Simulation summary

At the PBE+D3(BJ) level, a 2D sheet of BiSbTe3 (bilayer, parallel stacking, Te over Te) shows a theoretical bandgap of 0.64 eV.
At the BLYP+D3 level, a 2D sheet of ordered In0.5Ga0.5S (two monolayers in the same orientation, sulfur above indium) shows a theoretical bandgap of 1.52 eV.
According to HSE06+D3(BJ), a sheet of Bi2S3 (two layers, parallel, S over a deeper S) has a theoretical bandgap of 1.30 eV.